Calculations on Mn2PBr (space group R3m) with LDA (remark: doubtful) yield a density of states within about 0.2 eV of the Fermi level of 0.474 states/eV per atom and a spin polarisation near the Fermi level of -30.54 %. With PBEsol, we obtain for B2 ErZn (space group Pm-3m) (+2% uniaxial strain along [110], other dimensions held) a density of states within about 0.2 eV of the Fermi level of 2.410 states/eV per atom, a mean Fermi velocity of 1.230 10⁵ m/s, a spin polarisation near the Fermi level of -75.00 %, a largest spin moment on one atom of 2.433 μB, an energy relative to the unstrained cell of 2.755 meV/atom and a uniaxial stress, positive in tension of 2.074 GPa. With WC, we obtain for cubic perovskite NiAgF3 (remark: doubtful) a density of states within about 0.2 eV of the Fermi level of 0.365 states/eV per atom. With rVV10, we obtain for Ge2Au2Te5 (space group P-3m1) (with the lattice vectors of Ge2Sb2Te5) (remark: doubtful) a density of states within about 0.2 eV of the Fermi level of 0.812 states/eV per atom. With AM05, we obtain for RuCoPtSi6 (space group Imm2) a density of states within about 0.2 eV of the Fermi level of 0.212 states/eV per atom. With PW91, we obtain for Ru2Ni (space group P-3m1) a density of states within about 0.2 eV of the Fermi level of 1.433 states/eV per atom and a mean Fermi velocity of 3.588 10⁵ m/s. Calculations on TiGa2AlP4 (space group Pm) (with the lattice vectors of InGa2AlP4) with PBE yield a density of states within about 0.2 eV of the Fermi level of 0.425 states/eV per atom, a spin polarisation near the Fermi level of 50.65 % and a largest spin moment on one atom of 0.520 μB. With PBEsol, we obtain for ordered Ta0.25Nb0.75 (space group Fm-3m) (with the lattice vectors of TaW3) a density of states within about 0.2 eV of the Fermi level of 1.270 states/eV per atom and a mean Fermi velocity of 5.808 10⁵ m/s. Calculations on an atomically thin sheet of HfSeTe (with the lattice vectors of VSeTe) with LDA yield a density of states within about 0.2 eV of the Fermi level of 0.907 states/eV per atom. With r2SCAN, we obtain for HgZnS2 (space group P4/mmm) a density of states within about 0.2 eV of the Fermi level of 0.237 states/eV per atom and a mean Fermi velocity of 6.278 10⁵ m/s. Calculations on Ga2NSb (space group P-4m2) with PBEsol (remark: doubtful) yield a density of states within about 0.2 eV of the Fermi level of 0.342 states/eV per atom. Calculations on LaTiAl2O6 (space group P4/mmm) with PBEsol yield a density of states within about 0.2 eV of the Fermi level of 0.247 states/eV per atom, a spin polarisation near the Fermi level of 99.94 % and a largest spin moment on one atom of 0.942 μB. With MS2, we obtain for MnP-type IrSi (under 5 GPa pressure) a density of states within about 0.2 eV of the Fermi level of 0.356 states/eV per atom. Calculations on Pd2RuNiGe2 (space group P-6m2) with LDA yield a density of states within about 0.2 eV of the Fermi level of 0.566 states/eV per atom. Calculations on LaIrP (space group I41md) (-2.25% biaxial strain in the (110) plane, other dimensions held) with SCAN yield a density of states within about 0.2 eV of the Fermi level of 0.642 states/eV per atom. Calculations on TiNb (space group Cmmm) with PBE yield a density of states within about 0.2 eV of the Fermi level of 1.726 states/eV per atom and a mean Fermi velocity of 3.569 10⁵ m/s. With PBE, we obtain for BiRuO3 (space group R3c) (+2.4% [0001] uniaxial strain, lateral dimensions fixed) a density of states within about 0.2 eV of the Fermi level of 0.705 states/eV per atom. With PBEsol, we obtain for PtGe2 (space group Pnnm) a density of states within about 0.2 eV of the Fermi level of 0.372 states/eV per atom. With MS2, we obtain for IrPt3Ge4 (space group Pm) a density of states within about 0.2 eV of the Fermi level of 0.276 states/eV per atom. With r2SCAN, we obtain for AgZn (space group Pm-3m) (on the lattice of MnZn) a density of states within about 0.2 eV of the Fermi level of 0.223 states/eV per atom and a mean Fermi velocity of 15.54 10⁵ m/s. With RPBE, we obtain for InAuO (space group P4/mmm) a density of states within about 0.2 eV of the Fermi level of 0.307 states/eV per atom and a mean Fermi velocity of 5.416 10⁵ m/s. With WC, we obtain for MgZrRuIn (space group P4mm) a density of states within about 0.2 eV of the Fermi level of 0.518 states/eV per atom and a mean Fermi velocity of 4.154 10⁵ m/s. With PBE, we obtain for Cd2STe (space group P4/mmm) a density of states within about 0.2 eV of the Fermi level of 0.221 states/eV per atom and a mean Fermi velocity of 5.049 10⁵ m/s. With PBE, we obtain for Ca2FeMoAs4 (space group P-4m2) (under 6 GPa pressure) a density of states within about 0.2 eV of the Fermi level of 0.416 states/eV per atom, a spin polarisation near the Fermi level of 13.90 % and a largest spin moment on one atom of 2.160 μB. With PBEsol, we obtain for rock-salt SnSb (space group Fm-3m) (+1% biaxial strain in the (001) plane) a density of states within about 0.2 eV of the Fermi level of 0.470 states/eV per atom, a mean Fermi velocity of 13.03 10⁵ m/s, an energy relative to the unstrained cell of 2.234 meV/atom and a mean in-plane stress, positive in tension of 1.540 GPa. Calculations on NaLiMn2S4 (space group Pmm2) (+1% biaxial strain in the (001) plane) with AM05 (remark: not the ground state) yield a density of states within about 0.2 eV of the Fermi level of 0.444 states/eV per atom, a spin polarisation near the Fermi level of 70.42 % and a largest spin moment on one atom of 3.814 μB. Calculations on BaCr2Bi2O (space group P4/mmm) with LDA+U yield a density of states within about 0.2 eV of the Fermi level of 0.376 states/eV per atom, a spin polarisation near the Fermi level of 2.86 % and a largest spin moment on one atom of 3.370 μB. With PBEsol+U, we obtain for Na2ReMoO6 (space group R-3) a density of states within about 0.2 eV of the Fermi level of 0.277 states/eV per atom. With PBE, we obtain for ordered NiGe0.5Si0.5 (space group Pmn21) (uniaxially strained by +2% along [100]) a density of states within about 0.2 eV of the Fermi level of 0.277 states/eV per atom, an energy relative to the unstrained cell of 1.977 meV/atom and a uniaxial stress, positive in tension of 2.218 GPa. With PBEsol, we obtain for NbAl2 (space group Fm-3m) (remark: doubtful) a density of states within about 0.2 eV of the Fermi level of 1.104 states/eV per atom and a mean Fermi velocity of 3.802 10⁵ m/s. Calculations on AuZn2Ga2 (space group Ccc2) with PBE yield a density of states within about 0.2 eV of the Fermi level of 0.307 states/eV per atom. With optB88-vdW, we obtain for In2NP (space group P-6m2) (remark: doubtful) a density of states within about 0.2 eV of the Fermi level of 0.263 states/eV per atom.